Compound  Space group  Case  Theory  Result
intermetallic Mg₂PdZn  P4/mmm  -  PET-OMat-S (machine-learned potential)  cell volume per atom 17.0 A^3/atom
Mg₂Pb₄S₅Se  P3m1  -  revPBE  calculated energy band gap 1.42 eV
intermetallic La₃Sn  Pm3̄m  -  DFT (r2SCAN)  compression modulus 45 GPa
Co2NiCu  Cm  -  DFT (LDA)  heat of formation 0.11 eV atom⁻¹
simple cubic As  -  -  r2SCAN+D3(BJ)  density of states N(E) averaged over approximately EF ± 0.4 eV 0.387 states/eV per atom
W4S5Te3  P3m1  -  vdW-DF-cx  heat of formation -0.57 eV atom⁻¹
intermetallic CoNiAl₂  Cmcm  under biaxial strain of -1% in the (001) plane  DFT-PBE  density of states N(E) averaged over approximately EF ± 0.2 eV 0.676 states/eV per atom; spin polarisation in the vicinity of the Fermi level -7.55 %; highest spin magnetic moment among all atomic sites 0.221 μ_B; elastic strain energy 2.654 meV atom⁻¹; mean biaxial stress (tension positive) -3.503 GPa
ordered Ta₀.₅Nb₀.₅C  P6̄m2  -  DFT-PBE  minimum optical phonon frequency ω_min at the Γ point (imaginary modes negative) 108.5 1/cm